Computed values

According to transition-state theory on HSE06-D3(BJ)//r²SCAN+rVV10, the reaction RuCpEt(CO)2 → Ru(C5H5)Et(CO)* + CO (RuCpEt(CO)2 = dicarbonyl(cyclopentadienyl)(ethyl)ruthenium) at a full inhibitor layer of bis(dimethylamino)dimethylsilane (bound by SiMe2(NMe2)2 + H* → SiC4H12N* + C2H7N; 2.1 per nm²) on amorphous SiO2 with 4.1 OH per nm² (1.45 nm² cell, gas at 10 Pa) (remark: not checked against measurements; from a constrained structure, not a true saddle; one patch of a glass that a learned potential made; the slab has a lower form; with estimated vibrations) has a log10 of the net rate per site in s⁻¹ at 150 °C, ignoring competing reactions of -26.0, a log10 of the net rate per site in s⁻¹ at 250 °C, ignoring competing reactions of -21.2 and a log10 of the net rate per site in s⁻¹ at 350 °C, ignoring competing reactions of -17.9.

At the transition-state theory on optB88-vdW//r²SCAN+rVV10 level, the reaction [C6H5O3P]H* + Hf(NMe2)4 → [C6H5O3P]Hf(NMe2)3* + HNMe2 (Hf(NMe2)4 = tetrakis(dimethylamido)hafnium) at a full inhibitor layer of phenylphosphonic acid (bound by PhPO3H2 + OH* → PC6H5O3* + H* + H2O; 3.3 per nm²) on a-HfO2 slab with 6.7 surface OH per nm² (1.19 nm² cell, gas at 10 Pa) (remark: not checked against measurements; from a constrained structure, not a true saddle; one patch of a glass that a learned potential made; the separated products may be too high; the top may be a constrained point on the way into the layer; with estimated vibrations) shows a log10 of the net rate per site in s⁻¹ at 150 °C, ignoring competing reactions of -4.8, a log10 of the net rate per site in s⁻¹ at 250 °C, ignoring competing reactions of -4.9 and a log10 of the net rate per site in s⁻¹ at 350 °C, ignoring competing reactions of -5.0.

According to transition-state theory on r²SCAN+rVV10, the reaction Ru(EtCp)2 → C14H17Ru* + H* (by C-H scission, and then H2O leaves to the gas; Ru(EtCp)2 = bis(ethylcyclopentadienyl)ruthenium) at a full inhibitor layer of pyridine (bound by pyridine → pyridine*; 1.9 per nm²), less one molecule per cell, on amorphous RuO2 film on Ru(0001) bearing 3.8 OH/nm² (model of the native oxide on Ru) (1.57 nm² cell, gas at 10 Pa) (remark: not checked against measurements; a higher saddle may lie on the way; an unconfirmed saddle; one patch of a glass that a learned potential made; with estimated vibrations) has a log10 of the net rate per site in s⁻¹ at 150 °C, ignoring competing reactions of -4.4, a log10 of the net rate per site in s⁻¹ at 250 °C, ignoring competing reactions of -2.5 and a log10 of the net rate per site in s⁻¹ at 350 °C, ignoring competing reactions of -2.3.

At the transition-state theory on rev-vdW-DF2//r²SCAN+rVV10 level, the reaction Si(nPr)Cl3 → SiC3H7Cl2* + Cl* (Si(nPr)Cl3 = trichloro(propyl)silane) on clean (100) surface of TiN (1.16 nm² cell, gas at 10 Pa) (remark: this method missed its lab check on sticking probabilities; its electronic state is in doubt) shows a log10 of the net rate per site in s⁻¹ at 150 °C, ignoring competing reactions of -0.6, a log10 of the net rate per site in s⁻¹ at 250 °C, ignoring competing reactions of 2.0, a log10 of the net rate per site in s⁻¹ at 350 °C, ignoring competing reactions of 1.9 and a log10 of the net rate per site in s⁻¹ at 450 °C, ignoring competing reactions of 1.2.

At the transition-state theory on rev-vdW-DF2//r²SCAN+rVV10 level, the reaction CoCp2 → Co(C5H5)* + C5H5* (CoCp2 = bis(cyclopentadienyl)cobalt) at a full inhibitor layer of acetic acid (bound by AcOH → C2H3O2* + ½ H2; 7.6 per nm²) on clean Ru(0001) (1.57 nm² cell, gas at 10 Pa) (remark: not checked against measurements; an inhibitor lifts off the surface, over an unknown barrier; from a constrained structure, not a true saddle; includes a rearrangement of the surface; the final products' energy is unknown; the inhibitors move aside, over an unknown barrier; with estimated vibrations) shows a log10 of the net rate per site in s⁻¹ at 150 °C, ignoring competing reactions of -55.2, a log10 of the net rate per site in s⁻¹ at 250 °C, ignoring competing reactions of -44.9 and a log10 of the net rate per site in s⁻¹ at 350 °C, ignoring competing reactions of -37.9.

According to transition-state theory on rev-vdW-DF2//r²SCAN+rVV10, the reaction HfCl4 → HfCl3* + Cl* at a full inhibitor layer of phenylphosphonic acid (bound by PhPO3H2 → PC6H6O3* + ½ H2; 4.7 per nm²), less one molecule per cell, on clean Cu(111) (1.48 nm² cell, gas at 10 Pa) (remark: not checked against measurements; from a constrained structure, not a true saddle; the inhibitors move aside, over an unknown barrier; the rate leaves out the wait in a deeper state, so may be far too fast; the top may be a constrained point on the way into the layer; with estimated vibrations) has a log10 of the net rate per site in s⁻¹ at 150 °C, ignoring competing reactions of -1.4, a log10 of the net rate per site in s⁻¹ at 250 °C, ignoring competing reactions of -1.2 and a log10 of the net rate per site in s⁻¹ at 350 °C, ignoring competing reactions of -1.1.

According to transition-state theory on optB88-vdW//r²SCAN+rVV10, the reaction AlEt3 → C6H14Al* + H* (by C-H scission; AlEt3 = triethylaluminium) at a full inhibitor layer of aniline (bound by aniline → C6H6N* + ½ H2; 2.7 per nm²) on bare W(110) (1.48 nm² cell, gas at 10 Pa) (remark: not checked against measurements; an unconfirmed saddle; assumes that the H is carried off; the inhibitors move aside, over an unknown barrier; with estimated vibrations) has a log10 of the net rate per site in s⁻¹ at 150 °C, ignoring competing reactions of -7.6, a log10 of the net rate per site in s⁻¹ at 250 °C, ignoring competing reactions of -6.1 and a log10 of the net rate per site in s⁻¹ at 350 °C, ignoring competing reactions of -5.6.

At the transition-state theory on optB88-vdW//r²SCAN+rVV10 level, the reaction ZnEt2 → ZnEt* + Et* (ZnEt2 = diethylzinc) on a-Al2O3 slab with 7.2 surface OH per nm² (1.11 nm² cell, gas at 10 Pa) (remark: r2SCAN+rVV10 missed its lab check on sticking probabilities; an approximate top, which may be no true saddle; one patch of a glass that a learned potential made; other bonds change too; the product can fall back, so it assumes a further step that takes 1 s; the slab has a lower form; with estimated vibrations) shows a log10 of the net rate per site in s⁻¹ at 150 °C, ignoring competing reactions of -13.4, a log10 of the net rate per site in s⁻¹ at 250 °C, ignoring competing reactions of -13.5, a log10 of the net rate per site in s⁻¹ at 350 °C, ignoring competing reactions of -13.6 and a log10 of the net rate per site in s⁻¹ at 450 °C, ignoring competing reactions of -13.6.

According to transition-state theory on HSE06-D3(BJ)//r²SCAN+rVV10, the reaction Ru(tmm)(CO)3 → Ru(tmm)(CO)2* + CO (Ru(tmm)(CO)3 = tricarbonyl(trimethylenemethane)ruthenium) at a full inhibitor layer of (dimethylamino)trimethylsilane (bound by SiMe3(NMe2) + H* → SiC3H9* + C2H7N; 3.4 per nm²), less one molecule per cell, on dimerized Si(100)-(2×1) slab bearing one OH per dimer along one side of the row and one H per dimer along the other (1.18 nm² cell, gas at 10 Pa) (remark: not checked against measurements; from a constrained structure, not a true saddle; with estimated vibrations) has a log10 of the net rate per site in s⁻¹ at 150 °C, ignoring competing reactions of -15.8, a log10 of the net rate per site in s⁻¹ at 250 °C, ignoring competing reactions of -12.8 and a log10 of the net rate per site in s⁻¹ at 350 °C, ignoring competing reactions of -10.8.

At the transition-state theory on r²SCAN+rVV10 level, the reaction C2H5S* → C2H5* + S* at a full inhibitor layer of ethanethiol (bound by EtSH → C2H5S* + ½ H2; 5.9 per nm²) on clean Mo(110) (1.54 nm² cell) (remark: this method missed its lab check on layers' densities and losses; the loss may only thin the layer; the product can fall back, so it assumes a further step that takes 1 s; the products may lie far above their lowest places; with estimated vibrations) shows a log10 of the net rate per site in s⁻¹ at 150 °C, ignoring competing reactions of -0.8, a log10 of the net rate per site in s⁻¹ at 250 °C, ignoring competing reactions of -0.7, a log10 of the net rate per site in s⁻¹ at 350 °C, ignoring competing reactions of -0.6 and a log10 of the net rate per site in s⁻¹ at 450 °C, ignoring competing reactions of -0.6.

According to transition-state theory on ωB97M-V//r²SCAN+rVV10, the reaction [C9H21NO3Si]H* + Hf(NMe2)4 → [C9H21NO3Si]Hf(NMe2)3* + HNMe2 (Hf(NMe2)4 = tetrakis(dimethylamido)hafnium) at a full inhibitor layer of (3-aminopropyl)triethoxysilane (bound by APTES → SiC9H22NO3* + H*; 1.7 per nm²) on a-Si3N4 with an areal density of 4.3 per nm² for NH2 and 4.3 per nm² for NH (1.16 nm² cell, gas at 10 Pa) (remark: not checked against measurements; an unconfirmed saddle; its edge-sharing tetrahedra may be unusually reactive; one patch of a glass that a learned potential made; the reference layer relaxed to a lower form; the separated products may be too high; the slab has a lower form; with estimated vibrations) has a log10 of the net rate per site in s⁻¹ at 150 °C, ignoring competing reactions of -3.5, a log10 of the net rate per site in s⁻¹ at 250 °C, ignoring competing reactions of -4.3 and a log10 of the net rate per site in s⁻¹ at 350 °C, ignoring competing reactions of -4.9.

According to transition-state theory on rev-vdW-DF2//r²SCAN+rVV10, the reaction O-[C6H11]* + Ru(EtCp)2 → O-Ru(EtCp)* + [C6H11]EtCp (Ru(EtCp)2 = bis(ethylcyclopentadienyl)ruthenium) at a full inhibitor layer of 3-hexyne (bound by hexyne + H* → C6H11*; 2.7 per nm²), less one molecule per cell, on model native oxide of Mo: a-MoO3, 4.1 OH nm⁻² (1.46 nm² cell, gas at 10 Pa) (remark: not checked against measurements; one patch of a glass that a learned potential made; with estimated vibrations) has a log10 of the net rate per site in s⁻¹ at 150 °C, ignoring competing reactions of -36.3, a log10 of the net rate per site in s⁻¹ at 250 °C, ignoring competing reactions of -29.6 and a log10 of the net rate per site in s⁻¹ at 350 °C, ignoring competing reactions of -25.0.